First-principles data

ordered Al0.5In1.5Se5 [P1] | HSE06+D3 | alloy formation enthalpy from the Cc parent compounds In2Se5 and Al2Se5: 6.822 meV/atom